Simulation summary

Compound	Space group	Functional	Remark	Energy of mixing from Cu2B2SSe3 and Cu2B2STe3 in the C2 structure [meV/atom]
Cu$_{2}$B$_{2}$STe$_{2}$Se	#5	Hartree-Fock	doubtful: it includes the strain energy of another functional's geometry	8.410